Computed values

[r²SCAN] BaF2 (Fm-3m), fluorite-type structure, in tension along [100], other stresses relaxed (remark: past the first instability in r2SCAN): strain energy at 32.5% tensile strain = 438.1 meV/atom, strain energy at 35% tensile strain = 506.7 meV/atom, strain energy at 37.5% tensile strain = 579.2 meV/atom, strain energy at 40% tensile strain = 655.0 meV/atom, strain energy at 42.5% tensile strain = 733.8 meV/atom, strain energy at 45% tensile strain = 815.1 meV/atom
[r²SCAN] cubic RuSi (Pm-3m), in shear on (110) along [1-11], other stresses relaxed (remark: past the first instability in r2SCAN): strain energy at 14% shear strain = 100.8 meV/atom, strain energy at 17.5% shear strain = 149.7 meV/atom, strain energy at 19.8% shear strain = 182.9 meV/atom, strain energy at 21% shear strain = 201.1 meV/atom, strain energy at 22.8% shear strain = 226.5 meV/atom, strain energy at 24.5% shear strain = 251.5 meV/atom
[r²SCAN] cubic Mo3Al (Pm-3n), Cr3Si-type structure, in shear on (001) along [010], other stresses relaxed: strain energy at 1.4% shear strain = 1.0 meV/atom, strain energy at 3.5% shear strain = 6.4 meV/atom, strain energy at 7% shear strain = 25.6 meV/atom, strain energy at 10.5% shear strain = 57.0 meV/atom, strain energy at 14% shear strain = 99.8 meV/atom, strain energy at 17.5% shear strain = 152.7 meV/atom
[r²SCAN] cubic CuBe (Pm-3m), in shear on (112) along [-1-11], other stresses relaxed (remark: the structure may change to another form before the highest stress): strain energy at 31.5% shear strain = 60.3 meV/atom, strain energy at 35% shear strain = 68.8 meV/atom
[r²SCAN] rhombohedral GeTe (R3m), polar rhombohedral structure, in tension along [2-1-10], other stresses relaxed (remark: past the first instability in r2SCAN): strain energy at 20% tensile strain = 171.7 meV/atom, strain energy at 22.5% tensile strain = 203.6 meV/atom, strain energy at 25% tensile strain = 234.9 meV/atom, strain energy at 27.5% tensile strain = 264.9 meV/atom
[r²SCAN] TiAl (P4/mmm), L10 structure, in uniaxial strain normal to (110), lateral lattice held: strain energy at 1.2% tensile strain = 1.5 meV/atom, strain energy at 3% tensile strain = 9.1 meV/atom, strain energy at 6% tensile strain = 33.5 meV/atom, strain energy at 9% tensile strain = 69.7 meV/atom
[r²SCAN] Cu (Fm-3m), ordered alloy with platinum at a site fraction x = 1/16 on the copper sublattice, neutral Cu15Pt cell of symmetry Im-3m, in tension along [110], other stresses relaxed: strain energy at 10% tensile strain = 28.9 meV/atom
[r²SCAN] Ge (Fd-3m), ordered alloy with tin at a site fraction x = 1/8 on the germanium sublattice, neutral Ge7Sn cell of symmetry P-43m, in shear on (111) along [11-2], other stresses relaxed: strain energy at 21% shear strain = 103.5 meV/atom, strain energy at 24.5% shear strain = 132.0 meV/atom, strain energy at 28% shear strain = 160.6 meV/atom, strain energy at 31.5% shear strain = 189.3 meV/atom, strain energy at 35% shear strain = 217.8 meV/atom
[r²SCAN] cubic SiC (F-43m), in uniaxial strain normal to (110), lateral lattice held: strain energy at 18% tensile strain = 387.4 meV/atom, strain energy at 21% tensile strain = 493.8 meV/atom, strain energy at 24% tensile strain = 603.6 meV/atom, strain energy at 27% tensile strain = 714.6 meV/atom, strain energy at 30% tensile strain = 824.9 meV/atom, strain energy at 33% tensile strain = 932.8 meV/atom
[r²SCAN+rVV10] HfS2 (P-3m1), 1T polytype, in tension along [10-10], other stresses relaxed (remark: past the first instability in r2SCAN+rVV10): strain energy at 15% tensile strain = 181.9 meV/atom, strain energy at 17.5% tensile strain = 235.8 meV/atom, strain energy at 20% tensile strain = 292.3 meV/atom, strain energy at 22.5% tensile strain = 349.8 meV/atom, strain energy at 25% tensile strain = 406.9 meV/atom, strain energy at 27.5% tensile strain = 462.3 meV/atom